Simulation summary

Task: estimate the r²SCAN+D3(BJ) result for Zr2PbGeS6Se2 (space group Cm, monoclinic) ((100) in-plane biaxial strain of +1%, no out-of-plane cell relaxation).
Answer: calculated bandgap energy 0.78 eV

Q: What does HISS give for YZrPd2 (space group Amm2, orthorhombic)?
A: The calculated bandgap energy is 0.00 eV.